Calculated properties

| Compound | Functional | Volume [Å³ per atom] |
|---|---|---|
| half-Heusler HfRhBi | rSCAN | 21.7 |